First-principles data

According to r2SCAN+rVV10, a free-standing (011) slab of polar orthorhombic (Pca21) Hf0.5Zr0.5O2 with 8 cation layers (polar axis c, Hf and Zr in alternate planes, with 2 × (F⁻ added on the positive face and O replaced by F on the negative face) per 37 Å² cell, faces named by its polarization as cut) (remark: not checked against measurements; the film left that phase as it relaxed, and what it became depends on the search) has an average bond length of 2-fold coordinated F at the positive polar surface of 2.21 Å, an average net atomic charge (Bader) of fluorine with 2 cation neighbors at the polarization's positive face of -0.78 e, an average bond length of 3-fold coordinated O at the positive polar surface of 2.11 Å and an average net atomic charge (Bader) of oxygen with 3 cation neighbors at the polarization's positive face of -1.29 e.